Computed values

Task: estimate the HSE06 result for a neutral missing fluorine atom in BaGaSbF (P4/nmm) (pure-element reservoirs, 32-atom supercell) (remark: doubtful: it includes the strain energy of another functional's geometry).
Answer: formation energy 6.00 eV

Task: estimate the LDA result for Ca₄SnP(1 0 1) surface (P4/mmm) (12.3 Å thin film).
Answer: work function 2.03 eV

Q: What does PBEsol give for Cd₂ZnTe₃(0 1 0) surface (Cc) (13.5 Å thin film)?
A: The ionization energy is 5.23 eV.

Q: What does HSE06 give for Ge₂TeSe₆ (C2/m)?
A: The calculated band gap is 0.00 eV.

Task: estimate the BEEF-vdW result for Ga₅N₂P₂Sb (R3m) (remark: doubtful: it includes the strain energy of another functional's geometry).
Answer: formation energy -0.03 eV per atom

Q: What does r2SCAN give for RuI₃ (P3̄1m)?
A: The density of states within about 0.4 eV of the Fermi level is 0.853 states/eV per atom, the spin polarisation near the Fermi level is -50.58 % and the largest spin moment on one atom is 0.628 μB.

Q: What does PBEsol give for SrPb₃Cu₂O₆ (C2)?
A: The magnetic moment is 0.00 μB per atom.

Task: estimate the r2SCAN result for Li₂NiCuO₄ (P2/m).
Answer: density of states within about 0.4 eV of the Fermi level 0.162 states/eV per atom

Q: What does PET-OMat-S (machine-learned potential) give for ruthenium on the silicon site in ε-FeSi-type NiSi (1 of 16 replaced)?
A: The substitution energy is -1.21 eV.

Task: estimate the PBEsol result for a (100) surface slab of YRh₂Ga₂ (approximately 8 Å thick, indexed in the unit cell of the ordered structure).
Answer: calculated band gap 0.00 eV

Task: estimate the r2SCAN result for copper on the mercury site (site 1 of 2) in Hg₃ZnTe₄ (I4̄2m) (1 of 12 replaced).
Answer: substitution energy 0.46 eV

Task: estimate the SCAN result for Ca₃NbVO₈ (Cm).
Answer: hole mass (harmonic mean over directions) 2.531 m_e